1. α-PdCl$_{2}$(110) slab, reaction Pd(THF)* + THF(g) → Pd(THF)2* at a top Pd atom (originally bonded to 4 Cl), 1.55 nm² surface cell: RPBE//r²SCAN+rVV10 (remark: not checked against measurements; a state may be metastable) reaction energy of the ligand's uptake 0.35 eV
2. Cl on O's site in amorphous In-Ga oxide (In:Ga = 1:5), mean over sites: DD-PBE0 (remark: a learned potential made the glass; not checked against measurements; the sites that gave a value needn't be typical) reaction energy of filling the O vacancy (negative if favourable) (from ½Cl2, charge +2 when empty and +1 when filled, Fermi level at the conduction band minimum) -2.79 eV
3. gas-phase dissociation CoCp(CO)(CNMe) → CoCp(CO) + CNMe, CNMe: methyl isocyanide: B2GP-PLYP-D3(BJ)//ωB97X-D3(BJ) (remark: not checked against measurements; the double hybrid and the other functionals disagree) bond dissociation energy at 0 K 2.49 eV
4. Ca-deficient perovskite CaTiO$_{3}$ with 1 Ca-site vacancy and 2 Ca-site Bi per 8 f.u., lowest-energy configuration found, zero stress, space group Pm, pseudocubic axes a ≤ b ≤ c, single-domain response at 0 K and constant strain: r²SCAN+rVV10 with PBEsol's Born charges and ε∞ (remark: this method missed its lab check; the perovskite cell's tilts and polarity may come from its cation order; the cell is polar, so this may be a frozen ferroelectric's response; r2SCAN+rVV10 overestimates undoped CaTiO3's permittivity) lowest principal static permittivity 112, middle principal static permittivity 202, highest principal static permittivity 202
5. B3 AlAs, Al-site Ni, neutral defect with 3 unpaired electrons, concentration 1 × 10²⁰ cm⁻³: HSE06 (partly with r²SCAN force constants) + T-matrix and Boltzmann transport (remark: the same calculation in r2SCAN missed its lab check; leaves out scattering by the defect's spin or reorientation) lattice thermal conductivity at 300 K (free paths limited by boundaries to 20 nm) 7.36 W/(m K), lattice thermal conductivity at 300 K (free paths limited by boundaries to 100 nm) 16.0 W/(m K), lattice thermal conductivity at 300 K (free paths limited by boundaries to 1000 nm) 31.1 W/(m K)
6. the reaction Al(iPr-amd)(CH3)* → Al(CH3)* + iPr-amd* on Al/Cu-terminated θ-CuAl2(101), iPr-amd: N,N'-diisopropylacetamidinate: optB88-vdW//rev-vdW-DF2 (remark: this method puts whole depositions too far uphill) reaction energy (each species adsorbed separately) 0.49 eV
7. zircon-type HfSiO$_{4}$, interstitial Pd: r²SCAN with HSE06 band edges (remark: a lower state may be missing; less sure for a partly filled d or f shell; the host's gap may be too narrow) transition level above valence band (+2/+1) 2.35 eV, transition level below conduction band (+2/+1) 4.90 eV, transition level above valence band (+1/0) 3.44 eV, transition level below conduction band (+1/0) 3.81 eV, transition level above valence band (0/-2) 5.54 eV, transition level below conduction band (0/-2) 1.71 eV
8. Mo$_{3}$Al (Pm-3n, #223), interstitial C, ground-state configuration, C adjacent to 4 Mo and 2 Al: r²SCAN Bader charge of C -1.70 e, Bader volume of C 10.6 Å³
9. gallium zinc oxide (amorphous, 2 Ga per 1 Zn), O atom (of a hydroxyl; neighbours Ga at 1.88 Å (which has 5 O), Zn at 2.01 Å (3 O); H at 0.969 Å; 0.97 Å from the defect) at interstitial H (charge -1; as a hydroxyl; nearest metals Ga at 2.4 Å, Zn at 2.5 Å, Zn at 3.1 Å, Ga at 3.1 Å and Zn at 3.2 Å): LAK ΔSCF on r²SCAN geometries (remark: a learned potential made the glass; it may ionize in a larger cell; metals trap two of the electrons; without the cell's charged background, about 0.2 eV higher per unit of positive charge) core-level O 1s binding-energy shift (relative to its element's mean in the defect-free film) 0.70 eV
10. gas-phase protonolysis SiH$_{3}$N(CH$_{3}$)$_{2}$ + H$_{2}$O$_{2}$ → SiH$_{2}$(N(CH$_{3}$)$_{2}$)(OOH) + H$_{2}$: PW6B95-D3(BJ)//ωB97X-D3(BJ) reaction enthalpy at 298 K -96.9 kJ/mol
11. (OH + H)/Ge(100)-(2×1) (one pair per dimer, all OH on one side of the row), surface Ge atom (bonded to O and 2 Ge, and to C of the adsorbate; 1.5 Å below the adsorbate-free surface's top heavy atom) beside reacted C2H4 (inserted into a surface Ge-Ge bond), 0.78 nm⁻² coverage: r²SCAN ΔSCF on r²SCAN+rVV10 geometries (remark: a 3p hole stands in for the 3d one; other products may be lower) core-level Ge 3d5/2 binding energy (from the vacuum level of the adsorbate-free surface, calibrated to one measured line) 34.49 eV, core-level Ge 3d5/2 binding-energy shift (relative to the substrate's own line) 0.65 eV, initial-state part of the Ge 3d5/2 shift (relative to the substrate's own line) 0.19 eV, final-state (screening) part of the Ge 3d5/2 shift (relative to the substrate's own line) 0.46 eV
12. first transition state in the aqueous cleavage of the Ge-O bond of GeH(GeH3)2-OH (a cluster model of germanium) by water, 3 further explicit waters, in pure water, associative path; at this point: Ge-O forms and 2 H transfers: ωB97M-V/SMD//B3LYP-D4 Ge-O Wiberg bond order (bond to the leaving group) 0.39, intrinsic atomic orbital charge on the central Ge 0.51 e, intrinsic atomic orbital charge on the leaving O -0.72 e, Ge-O Wiberg bond order (forming bond) 0.26